First-principles data

HSE06 (partly with r²SCAN force constants) + T-matrix and Boltzmann transport predicts that germanium on the boron site (Ge<sub>B</sub>) in zincblende BP (space group F-43m) (defects of charge +1 at 1 × 10²⁰ cm⁻³, no scattering by free electrons or holes) (remark: the same calculation in r2SCAN missed its lab check on dopants that give free carriers; from a small supercell, whose images affect the defect strongly) has a LTC at room temperature with a 20 nm boundary MFP of 27.9 W m⁻¹ K⁻¹, a LTC at room temperature with a 100 nm boundary MFP of 62.3 W m⁻¹ K⁻¹ and a LTC at room temperature with a 1000 nm boundary MFP of 105 W m⁻¹ K⁻¹.
HSE06 (partly with r²SCAN force constants) + T-matrix and Boltzmann transport gives gold on the indium site (Au<sub>In</sub>) in Ga1 In1 O4 Zn1 (space group R3m) (ordered host, defect charge +2, defect density 1E20/cm³, carrier scattering of phonons omitted, direction-averaged) (remark: the same calculation in r2SCAN missed its lab check on dopants that give free carriers; the defect's scattering is probably a little low; the change in the bonds probably reaches beyond the atoms calculated; the real, disordered material conducts heat much less well) a κ<sub>L</sub> (300 K, defect IFC perturbation only) of 21.5 W m⁻¹ K⁻¹.
PBEsol (partly with r²SCAN force constants) + T-matrix and Boltzmann transport predicts that magnesium on the boron site (Mg<sub>B</sub>) in c-BAs (q = -1, without phonon-carrier scattering) (remark: the same calculation in r2SCAN missed its lab check on dopants that give free carriers) has a lattice heat conductivity for 1 × 10¹⁷ defects per cubic centimetre at room temperature of 1230 W m⁻¹ K⁻¹, a lattice thermal conductivity κ<sub>L</sub> (300 K, 1e18 defects/cm³) of 1020 W m⁻¹ K⁻¹, a phonon contribution to the thermal conductivity at room temperature with 1 × 10¹⁹ defects per cm³ of 455 W m⁻¹ K⁻¹, a lattice thermal conductivity at room temperature for a defect concentration of 1 × 10²⁰ cm⁻³ of 126 W m⁻¹ K⁻¹ and a κ<sub>L</sub> at room temperature with 1 × 10²¹ defects/cm³ of 42.3 W m⁻¹ K⁻¹.
PBEsol (partly with r²SCAN force constants) + T-matrix and Boltzmann transport predicts that bromine on the oxygen site (Br<sub>O</sub>) in B1 MgO (defects of charge +1 at 1 × 10²⁰ cm⁻³, no scattering by free electrons or holes) (remark: the same calculation in r2SCAN missed its lab check on dopants that give free carriers; the defect's scattering is probably a little low) has a LTC at room temperature with a 20 nm boundary MFP of 15.2 W m⁻¹ K⁻¹, a LTC at room temperature with a 100 nm boundary MFP of 22.7 W m⁻¹ K⁻¹ and a LTC at room temperature with a 1000 nm boundary MFP of 30.0 W m⁻¹ K⁻¹.
HSE06 (partly with r²SCAN force constants) + T-matrix and Boltzmann transport predicts that zinc in an interstitial position (Zn<sub>i</sub>) in diamond (C) (charge state -1, 1 unpaired electron, free-carrier scattering neglected, defect concentration 1 × 10²⁰ cm⁻³) (remark: the same calculation in r2SCAN missed its lab check on dopants that give free carriers; leaves out scattering by the defect's spin or reorientation; from a small supercell, whose images affect the defect strongly) has a phonon thermal conductivity at room temperature including only the defect's force-constant perturbation and not its mass of 790 W m⁻¹ K⁻¹.
PBEsol (partly with r²SCAN force constants) + T-matrix and Boltzmann transport predicts that silicon on the gallium site (Si<sub>Ga</sub>) in beta-Ga<sub>2</sub>O<sub>3</sub> (1 × 10²⁰ defects per cm³ on tetrahedral gallium sites, each of charge +1, excluding scattering by free electrons and holes, mean over crystal directions) (remark: the same calculation in r2SCAN missed its lab check on dopants that give free carriers; the defect's scattering is probably a little low) has a LTC at room temperature with a 20 nm boundary MFP of 5.26 W m⁻¹ K⁻¹, a LTC at room temperature with a 100 nm boundary MFP of 8.38 W m⁻¹ K⁻¹ and a LTC at room temperature with a 1000 nm boundary MFP of 12.6 W m⁻¹ K⁻¹.
r²SCAN + T-matrix and Boltzmann transport predicts that arsenic on the nitrogen site (As<sub>N</sub>) in wurtzite AlN (space group P6<sub>3</sub>mc) (neutral defects, 1 × 10²⁰ cm⁻³, directionally averaged) (remark: this method missed its lab check) has a LTC at room temperature with a 20 nm boundary MFP of 27.6 W m⁻¹ K⁻¹, a LTC at room temperature with a 100 nm boundary MFP of 54.7 W m⁻¹ K⁻¹ and a LTC at room temperature with a 1000 nm boundary MFP of 85.3 W m⁻¹ K⁻¹.
HSE06 (partly with r²SCAN force constants) + T-matrix and Boltzmann transport predicts that Ti on Si's site in β-Si3N4 (space group P63/m) (neutral, 1e20 defects/cm³, averaged over directions) (remark: the same calculation in r2SCAN missed its lab check; this method makes the pure crystal's conductivity far too high) has a LTC at room temperature with a 20 nm boundary MFP of 19.2 W m⁻¹ K⁻¹, a LTC at room temperature with a 100 nm boundary MFP of 38.6 W m⁻¹ K⁻¹ and a LTC at room temperature with a 1000 nm boundary MFP of 69.8 W m⁻¹ K⁻¹.
r²SCAN + T-matrix and Boltzmann transport predicts that oxygen on the phosphorus site (O<sub>P</sub>) in zincblende InP (space group F-43m) (defects of charge +1 at 1 × 10²⁰ cm⁻³, no scattering by free electrons or holes) (remark: this method missed its lab check on dopants that give free carriers; the defect's scattering is probably a little low; the change in the bonds probably reaches beyond the atoms calculated) has a κ<sub>L</sub> (300 K, defect IFC perturbation only) of 42.0 W m⁻¹ K⁻¹.
r²SCAN + T-matrix and Boltzmann transport predicts that Mg on B's site in BN (space group F-43m) (charge -1, no free-carrier scattering, 1e20 defects/cm³) (remark: this method missed its lab check on dopants that give free carriers) has a lattice thermal conductivity at room temperature with defect scattering from the mass difference only of 575 W m⁻¹ K⁻¹.
HSE06 (partly with r²SCAN force constants) + T-matrix and Boltzmann transport predicts that arsenic on the hafnium site (As<sub>Hf</sub>) in monoclinic HfO<sub>2</sub> (charge state -1, free-carrier scattering neglected, defect concentration 1 × 10²⁰ cm⁻³, directionally averaged) (remark: the same calculation in r2SCAN missed its lab check on dopants that give free carriers; the defect's scattering is probably a little low; the host's anharmonic force constants fit less well than usual) has a LTC at room temperature with a 20 nm boundary MFP of 4.91 W m⁻¹ K⁻¹, a LTC at room temperature with a 100 nm boundary MFP of 7.51 W m⁻¹ K⁻¹ and a LTC at room temperature with a 1000 nm boundary MFP of 10.4 W m⁻¹ K⁻¹.
PBEsol (partly with r²SCAN force constants) + T-matrix and Boltzmann transport gives beryllium on the aluminum site (Be<sub>Al</sub>) in cubic AlSb (defects of charge -1 at 1 × 10²⁰ cm⁻³, no scattering by free electrons or holes) (remark: the same calculation in r2SCAN missed its lab check on dopants that give free carriers) a lattice thermal conductivity at room temperature with defect scattering from the mass difference only of 39.4 W m⁻¹ K⁻¹.